compound	space group	functional	conduction-band effective mass [m₀]
Al1 Bi1 Cd1 Te1	R3m	HSE06+SOC	0.02
Ce2Te4O11	C2/c	r²SCAN+U	2.50
Ba2 Ga1 O6 W1	R3̄m	r²SCAN+U	11.00
Ac1 Ag1 Mg1 P2	P3m1	r2SCAN	0.62
B1 Li1 O3 Rb2	C2	r2SCAN	0.49
Al1 Cs1 O8 W2	P3̄m1	r2SCAN	5.20
Br6 In1 Pb1 Pm1	P3̄1c	r²SCAN+rVV10	2.20
Br6 Cs2 Ir1 Tl1	Fm3̄m	r²SCAN+rVV10	0.43